Simulation summary

DD-r2SCAN gives C on Si's site next to a vacancy of O in α-quartz SiO2 [P3221] (net spin 0 μB at charge -2 and 1 μB at charge -3, in a metastable form at charge -2) (remark: it has rearranged away from the named sites; an unsure charge correction; one vibration describes it poorly; from an extrapolated curve; such values missed their lab check) a Huang Rhys factor (charge -3, from the geometry of charge -2) of 220.

HSE06 hybrid DFT gives sulfur incorporated on the oxygen sublattice paired with indium incorporated on the hafnium sublattice in baddeleyite-type HfO2 (charge 0, spin 1/2, on the O site with 3 Hf at a mean 2.08 Å, about C1 symmetry, nucleus: S with 1 In at 2.36 Å, 2 O at 2.36 to 2.62 Å and 3 Hf at 2.46 to 2.84 Å, part of the defect and with the most spin) (remark: this charge is never the stable one; the isotropic part lacks core polarization) an isotropic ³³S hyperfine coupling a of 37.6 MHz and an axial ³³S hyperfine coupling b (A∥ = a + 2b) of 50.3 MHz.